Task: estimate the SCAN+rVV10 result for neutral Mn_Pd (site 3 of 3) in MnPd5 (space group #38) (supercell size: 36 atoms).
Answer: D(E) averaged from about 0.4 eV below to about 0.4 eV above EF 1.001 states/eV per atom, degree of spin polarisation around EF -1.97 %, total spin moment ms of the cell 5.536 μB and maximum atom-resolved spin moment 4.147 μB

Q: What does r2SCAN give for La2NiSb (space group #62)?
A: The D(E) averaged from about 0.4 eV below to about 0.4 eV above EF is 0.735 states/eV per atom.